orthorhombic LuTaN2O (Fmm2)
functional: SCAN
calculated smallest direct gap: 2.143 eV

B1 magnesium selenide
functional: SCAN
calculated smallest direct gap: 3.436 eV
observed: MgSe (zincblende, F-43m): band gap = 4.0 eV

monoclinic Cu2CdSiSeTe3 (Cm), -2% uniaxial strain along [100]
functional: evGW0@r2SCAN
calculated smallest direct gap: 0.979 eV

orthorhombic Ag2GeSiSe4 (Fmm2)
functional: DFT-HSE06
calculated smallest direct gap: 1.378 eV
hole mass (harmonic mean over directions): 0.563 m_e

cubic Cd6TiO8 (Fm-3m)
functional: DSH
calculated smallest direct gap: 2.362 eV

orthorhombic Ga3Al3P4As2 (Pmm2)
functional: DD-RSH-CAM
calculated smallest direct gap: 2.165 eV

half-Heusler LiCdP (F-43m)
functional: DFT-HSE06
calculated smallest direct gap: 1.432 eV
observed: band gap = 1.3 eV (half-Heusler)

monoclinic ScInN2 (Cm)
functional: DFT-PBEsol
calculated smallest direct gap: 1.502 eV